First-principles data

Formula; System; Theory; Remark; net Mo gain per ALD cycle at a substrate temperature of 200 °C [atoms/nm²]; net Si gain per ALD cycle at a substrate temperature of 200 °C [atoms/nm²]
MoSi2 film grown by thermal ALD from sequential MoCl5 and SiH3Cl exposures, in that order, on Si-terminated tetragonal-phase MoSi2(112); doses: 10 Pa for 2 s then 100 Pa for 10 s, with 5 s purges; a mean-field microkinetic model on optB88-vdW//rev-vdW-DF2 (worse than guessing on published processes); "this model missed its lab check; some by-products' volatility is assumed; saturation is unsure, as dense layers rebuild the surface; etching; that may be false, as this functional puts deposition too far uphill"; -2.4; -4.7